Computed values

Within transition-state theory on r2SCAN+rVV10, one Sb adatom at the A step of Os(0001), the step with a square microfacet (remark: this method missed its lab check on barriers) is found to have an interlayer mass-transport rate per path, hopping mechanism, downward, at 25 °C of 9.6e+08 s⁻¹, an interlayer mass-transport rate per path, hopping mechanism, downward, at 100 °C of 4.3e+09 s⁻¹, an interlayer mass-transport rate per path, hopping mechanism, downward, at 250 °C of 2.4e+10 s⁻¹ and an interlayer mass-transport rate per path, hopping mechanism, downward, at 400 °C of 6.2e+10 s⁻¹.